DFT results

With r²SCAN+rVV10, we obtain for Cs3AgI4 in P-421c an E_form of -1.4 eV/atom. Calculations on CsBiCdTe3 in #63 with HSE yield a net magnetic moment μ of 0.0 μB/atom.